First-principles data

| formula | space group | system | method | remark | result |
|---|---|---|---|---|---|
| Ba6Os2N6O | R-3, rhombohedral | H_i^× center, 30-site supercell | HISS | - | total spin magnetic moment of the cell 7 Bohr magnetons; largest local magnetic moment (spin contribution) 0.581 Bohr magnetons |
| Fr2AgInCl6 | Fm-3m, cubic | V_Cl^× center, 40-site supercell | DFT-PBEsol | doubtful | total spin magnetic moment of the cell 0.500 Bohr magnetons; largest local magnetic moment (spin contribution) 0.122 Bohr magnetons |
| KPbIrH6 | P3m1, trigonal | Sn_Ir center, Sn doping level: 12.5% | r2SCAN+rVV10 | doubtful | total spin magnetic moment of the cell 0.500 Bohr magnetons; largest local magnetic moment (spin contribution) 0.017 Bohr magnetons |
| Mo2VSe2Te4 | P3m1, trigonal | Sb_Se center (site 1 of 2), 1 out of 8 | r2SCAN+rVV10 | - | total spin magnetic moment of the cell 5 Bohr magnetons; largest local magnetic moment (spin contribution) 1.599 Bohr magnetons |
| In3GaAl3P7 | Cm, monoclinic | V_P^× center (site 3 of 7), 42-site supercell | DFT-PBEsol | doubtful: it relaxed to a cell whose proportions differ from the given one's by over 8% | total spin magnetic moment of the cell 0.875 Bohr magnetons; largest local magnetic moment (spin contribution) 0.078 Bohr magnetons |
| BN | F-43m | C substituting for N, 1 in 27 | BLYP | doubtful: the moment doesn't fit the electron count, so bands are partly filled on this k-mesh | total spin magnetic moment of the cell 0.770 Bohr magnetons; largest local magnetic moment (spin contribution) 0.110 Bohr magnetons |
| monoclinic magnesium tungsten oxide | - | Lu_W center, 1 out of 8 | mBEEF | - | total spin magnetic moment of the cell 3 Bohr magnetons; largest local magnetic moment (spin contribution) 0.701 Bohr magnetons |
| tetragonal Sr2SnO4 | P4_2/ncm | Re-for-Sn substitution, 1/4 substitution | r2SCAN+D3(BJ) | - | total spin magnetic moment of the cell 3 Bohr magnetons; largest local magnetic moment (spin contribution) 1.668 Bohr magnetons |
| In4Al3As6Sb | Cm, monoclinic | Pb_In center (site 1 of 4), 1 out of 12 | DFT-PBEsol | doubtful | total spin magnetic moment of the cell 0.323 Bohr magnetons; largest local magnetic moment (spin contribution) 0.037 Bohr magnetons |
| potassium silver carbonate (KAgCO3) | Pcca, orthorhombic | O_i^× center, 24-site supercell | rSCAN | - | total spin magnetic moment of the cell 2 Bohr magnetons; largest local magnetic moment (spin contribution) 0.727 Bohr magnetons |
| Fe2Ni7 | P-31m | neutral Fe vacancy, 27-atom cell | hybrid DFT (HSE06) | doubtful | total spin magnetic moment of the cell 34.35 Bohr magnetons |
| AmSb | R-3m | Ga substituting for Sb, 1 in 14 | DFT (r2SCAN) | - | total spin magnetic moment of the cell 0.000 Bohr magnetons; largest local magnetic moment (spin contribution) 6.535 Bohr magnetons |